Calculated properties

When the reaction Ru(tmm)(CO)3 → Ru(tmm)(CO)2* + CO* (Ru(tmm)(CO)3 = tricarbonyl(trimethylenemethane)ruthenium) on (110)-oriented W with a (2×1) superstructure of O in threefold hollows (one O per two surface W atoms) (1.13 nm² surface unit cell) is calculated with rev-vdW-DF2//r²SCAN+rVV10 (remark: r2SCAN+rVV10 missed its lab check on barriers; a lower path may exist; the saddle may be that of another motion), the energy of the transition state with respect to the separated reactants is -0.57 eV.

We ran transition-state theory on r²SCAN+rVV10 on (1,3-cyclohexadiene)(p-cymene)ruthenium adsorbed on monoclinic ZrO2(-111), hydroxylated (4.5 bridging OH per nm²) (in-plane cell area 1.33 nm², pressure of the gas 10 Pa) (remark: not checked against measurements) and found that its lg θ_eq for molecular adsorption at 250 °C, with no reactions considered is -4.2.

When the reaction [C5H8N]* + Ru(tmm)(CO)3 → [C5H8N]Ru(tmm)(CO)2* + CO (Ru(tmm)(CO)3 = tricarbonyl(trimethylenemethane)ruthenium) at a full inhibitor layer of pentanenitrile (bound by BuCN → C5H8N* + ½ H2; 2.8 per nm²) on bare (100) face of TiN (1.78 nm² surface unit cell) is calculated with rev-vdW-DF2//r²SCAN+rVV10 (remark: not checked against measurements; its electronic state is in doubt), the ΔE‡ (from the adsorbed state) is 1.85 eV.

When the reaction SiCl4 → SiCl3* + Cl* on clean silicon (100) surface with p(2×2) ordering of buckled dimers (in-plane cell area 1.18 nm², pressure of the gas 10 Pa) is calculated with transition-state theory on rev-vdW-DF2//r²SCAN+rVV10 (remark: this method missed its lab check on sticking probabilities; a lower path may exist; the path was followed in a higher electronic state; the product may have a lower form), the log10(net TOF / s⁻¹) at 150 °C, without competing reactions is 1.2.

We ran transition-state theory on r²SCAN+rVV10 on the reaction O-H* + MoOCl4 → O-MoOCl3* + HCl on aminated monoclinic HfO2(001), with 3.8 bridging NH2 and 3.8 bridging OH per nm² (1.06 nm² cell, gas at 10 Pa) (remark: this method missed its lab check on sticking probabilities; a higher saddle may lie on the way; an unconfirmed saddle; from a constrained structure, not a true saddle; the slab has a lower form; with estimated vibrations) and found that its log10(net TOF / s⁻¹) at 150 °C, without competing reactions is 4.2, its log10(net TOF / s⁻¹) at 250 °C, without competing reactions is 4.1, its log10(net TOF / s⁻¹) at 350 °C, without competing reactions is 4.1 and its log10(net TOF / s⁻¹) at 450 °C, without competing reactions is 3.9.

We ran r²SCAN+rVV10 on the reaction MoCl5 → MoCl4* + Cl* at a full inhibitor layer of (dimethylamino)trimethylsilane (bound by SiMe3(NMe2) → SiC5H14N* + ½ H2; 2.0 per nm²) on bare Rh(111) (0.99 nm² cell) (remark: not checked against measurements; r2SCAN+rVV10's magnetism here may be an artefact; the inhibitors move aside, over an unknown barrier) and found that its energy change of reaction from isolated reactants to adsorbed products is -3.72 eV.

We ran transition-state theory on HSE06-D3(BJ)//r²SCAN+rVV10 on the reaction Mo(C6H6)(C6H6·H)* + H2 → Mo(C6H6·H)(H2)* + C6H6 (with the co-reactant's H-H bond parted) on β-Si3N4(0001) with 6.0 OH and 6.0 NH per nm², carrying the product of O-H* + Mo(C6H6)2 → O-Mo(C6H6)(C6H6·H)* (1.50 nm² cell, gas at 10 Pa) (remark: not checked against measurements; a lower path may exist; a structure isn't fully relaxed; its electronic state is in doubt; the saddle may be that of another motion; the slab has a lower form) and found that its Arrhenius E_a of the reaction from the adsorbed state at 250 °C is 0.81 eV, its log10 k_fwd (k_fwd in s⁻¹, adsorbed reactant) at 250 °C is 4.4, its base-10 logarithm of the reverse rate coefficient in s⁻¹ at 250 °C is 4.6 and its log10 of the reactive sticking probability at 250 °C is -8.3.

When the reaction O-H* + MoO2Cl2 → O-MoO2Cl* + HCl at a full inhibitor layer of butylsilane (bound by SiH3(nBu) + H* → SiC4H11* + H2; 2.7 per nm²), less one molecule per cell, on a-Al2O3 (7.2 OH/nm²) (in-plane cell area 1.11 nm², pressure of the gas 10 Pa) is calculated with transition-state theory on optB88-vdW//r²SCAN+rVV10 (remark: not checked against measurements; a higher saddle may lie on the way; an unconfirmed saddle; one patch of a glass that a learned potential made; the slab has a lower form; with estimated vibrations), the Arrhenius E_a of the reaction from the adsorbed state at 400 °C is 0.40 eV, the log10 k_fwd (k_fwd in s⁻¹, adsorbed reactant) at 400 °C is 10.3, the base-10 logarithm of the reverse rate coefficient in s⁻¹ at 400 °C is 11.2 and the log10 of the reactive sticking probability at 400 °C is -2.6.

We ran transition-state theory on r²SCAN+rVV10 on the reaction MoO2Cl2 → MoOCl2* + O* at a full inhibitor layer of aniline (bound by aniline → C6H6N* + ½ H2; 4.3 per nm²) on bare (110) face of NiAl (in-plane cell area 0.92 nm², pressure of the gas 10 Pa) (remark: not checked against measurements; from a constrained structure, not a true saddle; the inhibitors move aside, over an unknown barrier; the top may be a constrained point on the way into the layer; with estimated vibrations) and found that its log10(net TOF / s⁻¹) at 250 °C, without competing reactions is -8.5, its log10(net TOF / s⁻¹) at 400 °C, without competing reactions is -6.7 and its log10(net TOF / s⁻¹) at 550 °C, without competing reactions is -5.5.

We ran optB88-vdW//r²SCAN+rVV10 on the reaction [C5H14NSi]* + CoCp(CO)2 → C5H5* + [C5H14NSi]Co(CO)2* (CoCp(CO)2 = dicarbonyl(cyclopentadienyl)cobalt) at a full inhibitor layer of (dimethylamino)trimethylsilane (bound by SiMe3(NMe2) → SiC5H14N* + ½ H2; 2.0 per nm²) on bare Co(0001) surface (1.47 nm² surface unit cell) (remark: not checked against measurements) and found that its energy change of reaction from isolated reactants to adsorbed products is -1.21 eV.

We ran rev-vdW-DF2//r²SCAN+rVV10 on the reaction Mo(C6H6)2 → Mo(C6H6)* + C6H6 on a-TiO2 (4.1 OH/nm²) (1.46 nm² surface unit cell) (remark: not checked against measurements; its electronic state is in doubt; one patch of a glass that a learned potential made) and found that its by-product desorption energy is 0.49 eV.

When the reaction O-H* + HfCl4 → O-HfCl3* + HCl at a full inhibitor layer of bis(dimethylamino)dimethylsilane (bound by SiMe2(NMe2)2 + H* → SiC4H12N* + C2H7N; 2.0 per nm²) on native oxide of molybdenum, modeled as amorphous MoO3 with 4.1 OH per nm² (1.46 nm² surface unit cell) is calculated with r²SCAN+rVV10 (remark: not checked against measurements; from a constrained structure, not a true saddle; one patch of a glass that a learned potential made; the products lie above the transition state; the top may be a constrained point on the way into the layer), the energy of the transition state with respect to the separated reactants is -0.73 eV and the change in transition-state energy due to the inhibitor (inhibited − uninhibited, most favorable site on each) is -0.05 eV.

When the reaction MoF6 → MoF5* + F* (opening one of the surface's Si-Ge bonds) on hydrogen-passivated Si0.5Ge0.5(100)-(2×1) surface with a single H on every dimer atom (in-plane cell area 1.22 nm², pressure of the gas 10 Pa) is calculated with transition-state theory on r²SCAN+rVV10 (remark: this method missed its lab check on sticking probabilities; a spin crossing wasn't calculated; an electron probably moves on adsorption; from a constrained structure, not a true saddle; its electronic state is in doubt; one random arrangement of the alloy; the path was followed in a higher electronic state; with estimated vibrations), the log10(ν / s⁻¹) of the reaction out of the adsorbed state at 250 °C is 11.0 and the log10 k_fwd (k_fwd in s⁻¹, adsorbed reactant) at 250 °C is 3.3.

When the reaction MoCl5 → MoCl4* + Cl* at a full inhibitor layer of acetylacetone (enol) (bound by Hacac + OH* → C5H7O2* + H2O; 2.5 per nm²) on model ruthenium native oxide, disordered RuO2 on Ru(0001), OH density 3.8 per nm² (in-plane cell area 1.57 nm², pressure of the gas 10 Pa) is calculated with transition-state theory on optB88-vdW//r²SCAN+rVV10 (remark: not checked against measurements; its electronic state is in doubt; one patch of a glass that a learned potential made; with estimated vibrations), the Arrhenius E_a of the reaction from the adsorbed state at 400 °C is 0.71 eV, the log10 k_fwd (k_fwd in s⁻¹, adsorbed reactant) at 400 °C is 7.9, the base-10 logarithm of the reverse rate coefficient in s⁻¹ at 400 °C is 4.7 and the log₁₀ of the forward reaction rate per surface site (s⁻¹) at 400 °C, back reaction ignored is 4.1.

We ran ωB97M-V//r²SCAN+rVV10 on the reaction Ru(tmm)(CO)3 → Ru(tmm)(CO)2* + CO (Ru(tmm)(CO)3 = tricarbonyl(trimethylenemethane)ruthenium) at a full inhibitor layer of 1,3-diisopropylimidazol-2-ylidene (bound by IiPr + H* → C9H17N2*; 0.7 per nm²) on methylated amorphous SiO2 (a model of SiOCH), with 2.8 Si-CH3 and 1.4 OH per nm² (1.45 nm² cell) (remark: not checked against measurements; one patch of a glass that a learned potential made; the slab may have a lower form) and found that its energy change of reaction from isolated reactants to adsorbed products is -0.05 eV and its overall energy change of reaction from isolated reactants to isolated products is 0.10 eV.

When the reaction C4H12NOSi* + H2 → C4H13NOSi + H* at a full inhibitor layer of bis(dimethylamino)dimethylsilane (bound by SiMe2(NMe2)2 + H* → SiC4H12N* + C2H7N; 2.8 per nm²) on wurtzite CoO(0001) with 5.7 bridging OH per nm² (a model of native cobalt oxide) (in-plane cell area 1.40 nm², pressure of the gas 10 Pa) is calculated with transition-state theory on HSE06-D3(BJ)//r²SCAN+rVV10 (remark: r2SCAN+rVV10 missed its lab check on layers' densities and losses), the Arrhenius E_a of the reaction from the adsorbed state at 250 °C is 0.77 eV, the log10 k_fwd (k_fwd in s⁻¹, adsorbed reactant) at 250 °C is 2.0, the base-10 logarithm of the reverse rate coefficient in s⁻¹ at 250 °C is 12.7, the E_a,des of the gaseous product at 250 °C (Arrhenius) is 1.01 eV, the 250 °C desorption rate constant of the gaseous product, as log10(k/s⁻¹) is 10.3 and the log10 of the reactive sticking probability at 250 °C is -12.2.

We ran optB88-vdW//r²SCAN+rVV10 on the reaction C2H5S* → C2H4 + SH* at a full inhibitor layer of diethyl disulfide (bound by Et2S2 → 2 C2H5S*; 2.7 per nm²) on bare Cu(111) surface (1.48 nm² surface unit cell) (remark: r2SCAN+rVV10 missed its lab check on layers' densities and losses) and found that its energy of reaction to the separated products is 1.21 eV.

When the reaction Hf(NMe2)4 → Hf(NMe2)3* + NMe2* (Hf(NMe2)4 = tetrakis(dimethylamido)hafnium) at a full inhibitor layer of 1,3-diisopropylimidazol-2-ylidene (bound by IiPr → C9H15N2* + ½ H2; 1.9 per nm²) on bare Ru(0001) surface (in-plane cell area 1.57 nm², pressure of the gas 10 Pa) is calculated with transition-state theory on rev-vdW-DF2//r²SCAN+rVV10 (remark: not checked against measurements; from a constrained structure, not a true saddle; with estimated vibrations), the log10 k_fwd (k_fwd in s⁻¹, adsorbed reactant) at 250 °C is -37.4.

We ran r²SCAN+rVV10 on the reaction O-H* + MoO2Cl2 → O-MoOCl2(OH)* on GaN(0001), with OH on three in four of the top Ga atoms and H2O on the rest (1.05 nm² cell) (remark: this method missed its lab check on barriers; includes a rearrangement of the surface; other bonds change too; the polar slab has an unscreened field; the slab has a lower form) and found that its ΔE‡ (from the adsorbed state) is 0.89 eV.

We ran transition-state theory on HSE06-D3(BJ)//r²SCAN+rVV10 on H2 adsorbed on amorphous Ta2O5 surface with an OH density of 4.7 nm⁻² and chemisorbed O-MoH(C5H5)2* formed when MoCp2H2 reacts at O-H* and releases H2 (1.27 nm² surface unit cell) (remark: not checked against measurements; one patch of a glass that a learned potential made; the precursor's own reaction is doubtful; the slab has a lower form) and found that its log10 of the first-order rate constant for molecular desorption in s⁻¹ at 150 °C is 12.7, its log10 of the first-order rate constant for molecular desorption in s⁻¹ at 250 °C is 12.7, its log10 of the first-order rate constant for molecular desorption in s⁻¹ at 350 °C is 12.7 and its log10 of the first-order rate constant for molecular desorption in s⁻¹ at 450 °C is 12.7.

We ran ωB97M-V//r²SCAN+rVV10 on the reaction MoF6 → MoF5* + F* (with one of the surface's O pulled off it and onto the Mo) on a-InGaZnO4 (6.9 OH/nm²) (1.16 nm² surface unit cell) (remark: r2SCAN+rVV10 missed its lab check on barriers; an approximate top, which may be no true saddle; one patch of a glass that a learned potential made; other bonds change too; the saddle covers only part of the step; the saddle may be that of another motion; the slab has a lower form) and found that its energy of the transition state with respect to the separated reactants is -2.34 eV.

We ran r²SCAN+rVV10 on the reaction MoCl5 → MoCl4* + Cl* at a full inhibitor layer of ethanol (bound by EtOH → C2H5O* + H*; 5.1 per nm²) on bare TiSi2(001) in the C54 phase (1.57 nm² surface unit cell) (remark: the inhibitors move aside, over an unknown barrier; the slab has a lower form) and found that its Mo–Cl distance of the forming or breaking bond in the activated complex is 2.96 angstrom, its Mo–Si distance of the forming or breaking bond in the activated complex is 2.65 angstrom and its Cl–Ti distance of the forming or breaking bond in the activated complex is 2.36 angstrom.

We ran ωB97M-V//r²SCAN+rVV10 on the reaction N-H* + Ru(EtCp)2 → N-Ru(EtCp)* + EtCpH (Ru(EtCp)2 = bis(ethylcyclopentadienyl)ruthenium) at a full inhibitor layer of (dimethylamino)trimethylsilane (bound by SiMe3(NMe2) + H* → SiC3H9* + C2H7N; 2.5 per nm²), less one molecule per cell, on amorphous Si2N2O surface model with NH2, OH and NH groups at respective areal densities of 1.7, 3.4 and 3.4 nm⁻² (1.18 nm² surface unit cell) (remark: not checked against measurements; its edge-sharing tetrahedra may be unusually reactive; one patch of a glass that a learned potential made; the slab has a lower form) and found that its energy of the transition state with respect to the separated reactants is 2.40 eV, its ΔE‡ (from the adsorbed state) is 3.32 eV, its change in transition-state energy due to the inhibitor (inhibited − uninhibited, most favorable site on each) is 0.81 eV, its energy change of reaction from isolated reactants to adsorbed products is 1.76 eV and its overall energy change of reaction from isolated reactants to isolated products is 2.57 eV.

When bis(ethylcyclopentadienyl)ruthenium adsorbed on (110)-oriented Mo with a (2×1) superstructure of O in threefold hollows (one O per two surface Mo atoms) (in-plane cell area 1.12 nm², pressure of the gas 10 Pa) is calculated with transition-state theory on rev-vdW-DF2//r²SCAN+rVV10 (remark: not checked against measurements), the lg θ_eq for molecular adsorption at 250 °C, with no reactions considered is -5.2.